First-principles data

WC run on cubic PtAg3 (Pm-3m), P = 4 GPa finished: average vF = 8.222 10⁵ m/s
LDA run on rhombohedral LaIr (R-3m) (remark: doubtful) finished: average vF = 2.344 10⁵ m/s
r²SCAN+rVV10 run on Rh (P63/mmc) finished: average vF = 4.367 10⁵ m/s
HSE run on HfPd (P4/nmm) (remark: doubtful) finished: average vF = 3.159 10⁵ m/s